transition-state theory on ωB97M-V//r²SCAN+rVV10 (no better than guessing on published processes) gives the initial uptake of tricarbonyl(trimethylenemethane)ruthenium with no inhibitor on Si(100)-(2×1), with one H on each dimer atom versus amorphous SiO2 with 4.1 OH per nm² (precursor at 10 Pa) (remark: r2SCAN+rVV10 missed its lab check on sticking probabilities; first steps on ideal surfaces, not a film's selectivity; one patch of a glass that a learned potential made; the reference surface relaxed to a lower form; the slab has a lower form; this approach missed its lab check on selectivity; uptake on H-terminated Si is rough) a log₁₀[r_uptake(H-terminated Si)/r_uptake(SiO₂)] at 150 °C of -10.5 and a log₁₀[r_uptake(H-terminated Si)/r_uptake(SiO₂)] at 250 °C of -7.1.